Simulation summary

Ba3SrBiO6 in R-3, at 300 K by r²SCAN -> lattice thermal conductivity κL of an individual 100 nm crystallite along the a axis 1.0 W m-1 K-1, intragrain lattice thermal conductivity along b for a grain size of 100 nm 1.0 W m-1 K-1, c-axis lattice thermal conductivity of a single 100 nm grain 1.3 W m-1 K-1
KSnPS4 in P21/c by r²SCAN -> single-axis rms displacement u_rms (K, 298 K) 0.216 Å, single-axis rms displacement u_rms (Sn, 298 K) 0.151 Å, single-axis rms displacement u_rms (P, 298 K) 0.136 Å, single-axis rms displacement u_rms (S, 298 K) 0.165 Å
SrAlSiH in P3m1 by r²SCAN -> highest polar longitudinal optical phonon frequency 1356 cm⁻¹
ScPS4 in P-1 by r2SCAN+rVV10 -> vibrational free energy at 50 K 50 meV atom⁻¹, vibrational free energy at 100 K 48 meV atom⁻¹, vibrational free energy at 200 K 35 meV atom⁻¹, vibrational free energy at 298 K 13 meV atom⁻¹, vibrational free energy at 600 K -93 meV atom⁻¹, vibrational free energy at 1000 K -291 meV atom⁻¹
DyP5 in P21/m by r²SCAN (remark: without LO-TO splitting) -> maximum zone-center phonon frequency (no LO-TO splitting) 507 cm⁻¹
Sr2AlRuO6 in Fm-3m by r²SCAN -> vibrational free energy at 50 K 64 meV atom⁻¹, vibrational free energy at 100 K 63 meV atom⁻¹, vibrational free energy at 200 K 54 meV atom⁻¹, vibrational free energy at 298 K 37 meV atom⁻¹, vibrational free energy at 600 K -50 meV atom⁻¹, vibrational free energy at 1000 K -222 meV atom⁻¹
Ag2BeSiTe4 in I-4 by HSE06 with spin–orbit coupling -> Seebeck coefficient Sa of the undoped material at 900 K -58 μV K⁻¹, undoped thermopower at 900 K with ∇T along c 148 μV K⁻¹
SrMnSeO6 in P312, at 600 K by r2SCAN+U -> upper cut-off frequency enclosing 50% of the integrated spectral thermal conductivity κ(ω) 88 cm⁻¹, upper cut-off frequency enclosing 90% of the integrated spectral thermal conductivity κ(ω) 348 cm⁻¹